* rhombohedral AuLa₂Rh₃ (R3̄m): DFT-HSE06 electronic density of states near the Fermi level (within about 0.4 eV) 0.524 states/eV per atom
* tetragonal IrRu₂Si₃ (P4/mmm), (101) facet, d_slab = 8.4 Å: DFT-HSE06 (remark: doubtful: it includes the strain energy of another functional's geometry) surface energy γ 1.88 J/m²